Computed values

We ran ωB97X-D3(BJ) on the product complex of the gas-phase ligand exchange ScCp3 + Al(CH3)3 → Sc(CH3)Cp2 + Al(CH3)2Cp (singlet) and found that its Mayer bond order (MBO) of the additional Sc–H bond linking the reactants is 0.12 and its Hirshfeld fragment charge (first reactant) is 0.04 e.